Simulation summary

DFT (PBEsol) run on alpha-cristobalite SiO2 (101) surface carrying 4.9 × 10¹⁴ single silanols/cm², band of the C-C stretch of CH bonded to two C (mixed with the bend of CH bonded to two C; the highest in wavenumber of 4 such; 2 modes per cell) at the reacting site after the step O-H* + SiPh(OMe)3 → O-SiPh(OMe)2* + MeOH, 1.6 nm² cell (remark: not checked against measurements; the product may have lower forms) finished: IR intensity per cell from the dynamic dipole normal to the surface = 3.2 km/mol
DFT (PBEsol) run on otherwise hydrogen-terminated Si(110) surface, band of the symmetric Si-Cl stretch of Cl bonded to Si (one mode per cell) at the reacting site after the step SiH2Cl2(g) → SiHCl2* + H* (at two bonded surface atoms (bare Ge and bare Ge)), 1.3 nm² cell (remark: not checked against measurements; the product may have lower forms) finished: IR intensity per cell from the dynamic dipole normal to the surface = 36 km/mol